compound & case & functional & zero point energy (ZPE) [eV] \\
\hline
gaseous YEt2(NH2) & name: amidodiethylyttrium & ωB97X-D3(BJ) & 4.065 \\
gaseous ZrH(iPr)3⁺ & doublet, rearranged, cation of: hydridotriisopropylzirconium & ωB97X-D3(BJ) & 7.719 \\